Simulation summary

| Crystal | Space group | Functional | Remark | Result |
|---|---|---|---|---|
| TaTi3Se6Te2 | P2/m, monoclinic | r2SCAN+rVV10 | - | density of states within about 0.4 eV of the Fermi level 0.431 states/eV per atom |
| W4SiGe7 | Imm2 | HSE06 | - | density of states within about 0.4 eV of the Fermi level 0.135 states/eV per atom; energy of mixing from WSi2 and WGe2 in the I4/mmm structure 9.437 meV/atom |
| CoPt2Mg | C2/m, monoclinic | PBEsol | - | density of states within about 0.4 eV of the Fermi level 0.897 states/eV per atom; spin polarisation near the Fermi level -51.98 %; highest zone-centre vibration of the computed cell 369.6 cm⁻¹; largest spin moment on one atom 1.811 μB |
| güggenite (Cu2MgO3) | - | TM | - | density of states within about 0.4 eV of the Fermi level 0.378 states/eV per atom |
| Ni2AgAl | Fmmm | LAK | - | density of states within about 0.4 eV of the Fermi level 0.411 states/eV per atom |
| GaZnZr2Sc4C2 | I4/mmm, tetragonal | r2SCAN-L | - | density of states within about 0.4 eV of the Fermi level 0.387 states/eV per atom |
| NiCo2Al | P4/mmm, tetragonal | rVV10 | - | density of states within about 0.4 eV of the Fermi level 1.178 states/eV per atom; spin polarisation near the Fermi level -63.39 %; largest spin moment on one atom 1.371 μB |
| InZr4 | I4/m, tetragonal | r2SCAN-L | - | density of states within about 0.4 eV of the Fermi level 1.148 states/eV per atom |
| Pt2NiB3 | C2/m, monoclinic | r²SCAN | - | density of states within about 0.4 eV of the Fermi level 0.248 states/eV per atom; highest zone-centre vibration of the computed cell 754.2 cm⁻¹; energy of mixing from PtB and NiB in the R-3m structure -7.276 meV/atom |
| germanium monoarsenide | C2/m, monoclinic | rVV10 | - | density of states within about 0.4 eV of the Fermi level 0.100 states/eV per atom |
| Re3S4SeTe | Cm | HSE06+D3(BJ) | - | density of states within about 0.4 eV of the Fermi level 0.214 states/eV per atom |
| Pb5Sn3 | P-43m, cubic | r²SCAN | - | density of states within about 0.4 eV of the Fermi level 0.200 states/eV per atom; highest zone-centre vibration of the computed cell 141.1 cm⁻¹; energy of mixing from Sn and Pb in the Fd-3m structure 30.51 meV/atom |
| ordered Zr0.5Ti1.5N | Amm2, orthorhombic | r²SCAN | - | density of states within about 0.4 eV of the Fermi level 0.488 states/eV per atom; highest zone-centre vibration of the computed cell 604.4 cm⁻¹; energy of mixing from Zr2N and Ti2N in the Pnnm structure 41.79 meV/atom |
| Co6RuFe2La3 | C2/m, monoclinic | PBEsol | doubtful: it relaxed to a cell whose proportions differ from the given one's by over 8% | density of states within about 0.4 eV of the Fermi level 1.069 states/eV per atom; spin polarisation near the Fermi level -32.13 %; shear modulus (Hill average) 42.52 GPa; Young's modulus (Hill average) 113.0 GPa; highest zone-centre vibration of the computed cell 295.1 cm⁻¹; largest spin moment on one atom 1.869 μB |
| Sc2PS | P4/mmm, tetragonal | LDA | - | density of states within about 0.4 eV of the Fermi level 0.352 states/eV per atom; shear modulus (Hill average) 76.91 GPa; Young's modulus (Hill average) 188.7 GPa; highest zone-centre vibration of the computed cell 360.9 cm⁻¹; Poisson's ratio (Hill average) 0.227; longitudinal speed of sound in a polycrystal 7.668 km/s |
| AuCo3FeTi | R3m, rhombohedral | TM | doubtful | density of states within about 0.4 eV of the Fermi level 0.923 states/eV per atom; spin polarisation near the Fermi level -50.94 %; largest spin moment on one atom 2.510 μB |